DFT results

With DFT (LDA), we obtain for the (112̄0) surface of ordered In₀.₅Ga₀.₅As₀.₂₅Sb₀.₇₅ in P3m1 (4.4 Å thick film) an EA of 3.88 eV.
Calculations on Ca₆Si₂NF in Fm3̄m with DFT (r2SCAN) yield a strong-absorption onset (α = 10 μm⁻¹) of 1.186 eV, a reflectivity at 589 nm of 35.64 %, an index of refraction n for 589 nm light of 3.456, an optical extinction coefficient at a wavelength of 589 nm of 1.275, an index of refraction n for 193 nm light of 0.848 and an optical extinction coefficient at a wavelength of 193 nm of 1.619.
Calculations on Cd substituting for Mn in Heusler MnCo2Si in Fm-3m (12.5% Cd) with r²SCAN-L yield a density of states within about 0.4 eV of the Fermi energy of 0.348 states/eV per atom, a spin polarisation near the Fermi level of 80.01 %, a total magnetization of the cell of 35 μ_B and a maximum atom-resolved spin moment of 3.054 μ_B.
Calculations on NbIr in P4/mmm with DFT (r2SCAN) yield a density of states within about 0.4 eV of the Fermi energy of 0.794 states/eV per atom.
With DFT (PBEsol), we obtain for the (11-20) surface of MoAlN2 in P3m1 (4.5 Å film) a vacuum work function of 3.53 eV.
Calculations on Ac_Sc⁰ in AcScO₃ in Imma (30-atom cell, μi = μi(pure element)) with DFT (r2SCAN) yield a formation enthalpy of 4.58 eV.
With DFT (PBEsol), we obtain for the (101̄1) surface of V₃Mn₂Al₂ in R3̄m (10.6 Å thick film) a nearest-neighbor distance averaged over all atoms of 2.375 Å, an extent of the slab's atomic coordinates along the surface normal of 9.966 Å and a minimum atomic pair distance r_min of 2.309 Å.
Calculations on ScNiZnAl in Imm2 with r²SCAN+rVV10 yield a density of states within about 0.4 eV of the Fermi energy of 0.428 states/eV per atom.
With r²SCAN0, we obtain for Vac_O⁰ (4-fold site) in CdVO₃ in Pnma (cell size N_atoms = 40) a calculated widest gap in the density of states around EF of 3.544 eV, a calculated energy separation between the highest filled and lowest empty states of 3.544 eV, a total magnetization of the cell of 8 μ_B and a maximum atom-resolved spin moment of 0.819 μ_B.
With TASK, we obtain for Al_Cu in RaCuB₂O₅ in C2 (x_Al = 20%) a total magnetization of the cell of 3 μ_B and a maximum atom-resolved spin moment of 0.585 μ_B.
Calculations on S_P (site 3 of 8) in ordered In₀.₅Ga₀.₂₅Al₀.₂₅P in Pm (1 of 16 replaced) with DFT (r2SCAN) yield an a-axis lattice constant of 7.005 Å, a length of lattice vector b of 4.024 Å, a cell length c of 13.31 Å, a mean dopant–neighbour distance over the 4 closest atoms of 2.529 Å and a lattice volume change on a per-atom basis of 0.575 %.
With HISS, we obtain for the (100) surface of Sc₄Bi₂O in I4/mmm (10.7 Å thick film) a calculated energy gap of 0.00 eV.